Computed values

Formula	Space group	System	Theory	Work function φ [eV]
Ti2Al4C5	R-3m	(0001) surface	r²SCAN	3.88
Mn3Fe	P4/mmm	(212) surface	r²SCAN	4.29
(10-17)-oriented Ti7Ni6 surface	R-3m	-	r²SCAN	3.90
(301)-oriented Y2MgGa2 surface	P4/mbm	-	r²SCAN	3.56
(112)-oriented MnFeCo6 surface	P4/mmm	-	r²SCAN	4.83
(331)-oriented BaBi3 surface	Pm-3m	-	r²SCAN+rVV10	3.15
(021)-oriented Y6N5 surface	C2/m	-	r²SCAN	2.88
(110)-oriented L21 PrAg2In surface	-	-	r²SCAN	3.42